Calculated properties

| Formula | Space group | System | Functional | Remark | Result |
|---|---|---|---|---|---|
| 4H-silicon carbide | - | gallium incorporated on the silicon sublattice neighboring sulfur incorporated on the carbon sublattice, 4H polytype, charge +1, on the Si site with 4 C at 1.89 to 1.90 Å and the C site with 4 Si at 1.89 Å, atom: C with 3 Si at 1.85 to 1.86 Å and 1 Ga at 1.95 Å, 1.9 Å from the defect | r2SCAN | - | C Bader charge q (ground state) -2.52 e; change in C Bader charge relative to the perfect crystal 0.25 e |
| hydroxylated monoclinic HfO2(001), with 7.6 bridging OH per nm² | - | C atom (in C4HF6; bonded to 2 F and C, and to O of the surface) of reacted hexafluorobutadiene (turned into C4HF6 (with H from the slab, on Hf and O)), coverage 0.95 per nm² | r2SCAN on r2SCAN+rVV10 geometries | other products may be lower | ground-state QTAIM charge of C 1.81 e; Bader charge on C in the core-hole state, including the charge of the hole 0.72 e; increase in the adsorbate's Bader electron population with the core hole (an overestimate of the charge transfer) 0.75 |
| α-cristobalite SiO2(101) with OSiMe3 and OH coverages of 2.4 and 2.4 nm⁻² | - | C atom (in a molecule with no bond to the surface; bonded to H, O and C) of intact adsorbed butanal, coverage 0.61 per nm² | r2SCAN on r2SCAN+rVV10 geometries | one of several forms of this termination; at best metastable, as a reacted form is lower; less sure, as electrons probably drifted into a level that the hole pulls down | Bader charge on C in the core-hole state, including the charge of the hole -0.06 e; increase in the adsorbate's Bader electron population with the core hole (an overestimate of the charge transfer) 0.16 |
| hexagonal TaN (tantalum nitride) | P-6m2 | brittle cleavage on a (10-10) plane containing an interstitial carbon layer, WC-type structure, 2.95 C per nm² or 1 per 4 primitive cells of the plane, neutral cell, cut between atomic planes 1.70 Å apart, with N outermost on one side and Ta on the other, with C in the crystal before cleaving | r2SCAN | r2SCAN probably overstates the clean faces' magnetism | net Bader charge of carbon -0.33 e; closest C-N contact 1.303 Å; out-of-plane expansion at the sheet 0.24 Å |
| hydroxylated bixbyite Y2O3(111), with 3.1 bridging OH per nm² | - | C atom (in C5HF6O2; bonded to H and 2 C) of reacted hexafluoroacetylacetone (enol) (split into C5HF6O2 (on Y) and H (on O)), coverage 0.52 per nm² | r2SCAN on r2SCAN+rVV10 geometries | other products may be lower; less sure, as electrons probably drifted into a level that the hole pulls down | Bader charge on C in the core-hole state, including the charge of the hole -1.25 e; increase in the adsorbate's Bader electron population with the core hole (an overestimate of the charge transfer) 0.18 |
| clean (100) surface of MgO | - | C atom (in C5HF6O2; bonded to H and 2 C) of reacted hexafluoroacetylacetone (enol) (split into C5HF6O2 (on Mg) and H (on O)), coverage 0.71 per nm² | r2SCAN on r2SCAN+rVV10 geometries | other products may be lower; less sure, as electrons probably drifted into a level that the hole pulls down | Bader charge on C in the core-hole state, including the charge of the hole -1.25 e; increase in the adsorbate's Bader electron population with the core hole (an overestimate of the charge transfer) 0.21 |
| hydroxylated h-La2O3(0001) with 10.0 OH nm⁻² | - | C atom (in C6H17HfN2O; bonded to 3 H and C; one of 2 alike) of the adsorbed product of the step O-Hf(NEtMe)3* + H2O → O-Hf(NEtMe)2(OH)* + HNEtMe (earlier: Hf(NEtMe)4 binds at O-H and loses NEtMe as HNEtMe), coverage 0.83 per nm² | r2SCAN on r2SCAN+rVV10 geometries | one of several forms of this termination; the surface is metastable, as it has a lower form; the product may have lower forms; a little less sure, as it converged slowly | Bader charge on C in the core-hole state, including the charge of the hole -1.07 e; increase in the adsorbate's Bader electron population with the core hole (an overestimate of the charge transfer) 0.13 |
| p(2×2) asymmetric-dimer reconstruction of clean Si(100) | - | C atom (bonded to 2 H, N and C; one of 4 alike) of intact adsorbed SiH2(NEt2)2, coverage 0.42 per nm² | r2SCAN on r2SCAN+rVV10 geometries | partly dissociated, with a bond stretched by over 18%; at best metastable, as a reacted form is lower | ground-state QTAIM charge of C 0.33 e; Bader charge on C in the core-hole state, including the charge of the hole -0.77 e; increase in the adsorbate's Bader electron population with the core hole (an overestimate of the charge transfer) 0.27; initial-state C 1s CLS range over like atoms (max − min) 0.12 eV |
| wurtzite AlN | P63mc | C on N's site next to Y on Al's site, charge +3, atom: C with 1 N at 1.38 Å, 2 Al at 1.99 to 2.00 Å and 1 Y at 2.42 Å, part of the defect | r2SCAN | - | C Bader charge q (ground state) -0.63 e |
| amorphous Al2O3 with 7.2 OH groups/nm² | - | C atom (bonded to H, O and 2 C; one of 4 alike) of intact adsorbed Hf(OiPr)4, coverage 0.45 per nm² | r2SCAN on r2SCAN+rVV10 geometries | one small patch, and a learned potential made the glass; the surface is metastable, as it has a lower form | ground-state QTAIM charge of C 0.60 e; Bader charge on C in the core-hole state, including the charge of the hole -0.51 e; increase in the adsorbate's Bader electron population with the core hole (an overestimate of the charge transfer) 0.07; initial-state C 1s CLS range over like atoms (max − min) 0.57 eV |
| Si0.5Ge0.5(100)(2×1) surface with one hydrogen atom bonded to each end of every dimer | - | C atom (in C5H5Mg; bonded to H, 2 C and Mg; one of 5 alike) of the adsorbed product of the step Si-H* + MgCp2 → Si-Mg(C5H5)* + CpH, coverage 0.82 per nm² | r2SCAN on r2SCAN+rVV10 geometries | one random arrangement of the alloy; the product may have lower forms | ground-state QTAIM charge of C -0.29 e; Bader charge on C in the core-hole state, including the charge of the hole -1.30 e; increase in the adsorbate's Bader electron population with the core hole (an overestimate of the charge transfer) 0.18 |
| p(2×2) asymmetric-dimer reconstruction of clean Ge(100) | - | C atom (in C4H10AlO; bonded to H, O and 2 C) of the adsorbed product of the step AlMe2(OiPr) → AlMe(OiPr)* + Me*, coverage 0.78 per nm² | r2SCAN on r2SCAN+rVV10 geometries | the product may have lower forms | ground-state QTAIM charge of C 0.45 e |
| hydroxyl-covered β-Ga2O3(010) slab with 5.8 terminal and 5.8 bridging OH per nm² of surface | - | C atom (in C2H3O2; bonded to 2 O and C) of the adsorbed product of the step OH* + AcOH → OAc* + H2O, coverage 0.73 per nm² | r2SCAN on r2SCAN+rVV10 geometries | the product may have lower forms | ground-state QTAIM charge of C 1.59 e |
| hydroxyl-covered anatase TiO2(001) with a terminal OH density of 4.7 × 10¹⁴ cm⁻² | - | C atom (in CH3O3S; bonded to 3 H and S) of reacted MeSO3H (split into CH3O3S (on Ti) and H (on O)), coverage 0.78 per nm² | r2SCAN on r2SCAN+rVV10 geometries | the real surface's full reconstruction is left out; other products may be lower | ground-state QTAIM charge of C -0.18 e; Bader charge on C in the core-hole state, including the charge of the hole -1.19 e; increase in the adsorbate's Bader electron population with the core hole (an overestimate of the charge transfer) 0.15 |
| Ru(0001), with a quarter layer of O in hcp hollows (2×2) | - | C atom (bonded to 2 H, C and Zn; C-C 1.52 Å, C-Zn 1.95 Å) of intact adsorbed ZnEt2, coverage 0.57 per nm² | r2SCAN on r2SCAN+rVV10 geometries | at best metastable, as a reacted form is lower | ground-state QTAIM charge of C -0.30 e; Bader charge on C in the core-hole state, including the charge of the hole -1.14 e; increase in the adsorbate's Bader electron population with the core hole (an overestimate of the charge transfer) 0.38 |
| clean W(110) | - | C atom (bonded to 3 H and N; C-N 1.44 Å; one of 4 alike) of intact adsorbed Sn(NMe2)4, coverage 0.88 per nm² | r2SCAN on r2SCAN+rVV10 geometries | at best metastable, as a reacted form is lower | ground-state QTAIM charge of C 0.36 e; Bader charge on C in the core-hole state, including the charge of the hole -0.76 e; increase in the adsorbate's Bader electron population with the core hole (an overestimate of the charge transfer) 0.53 |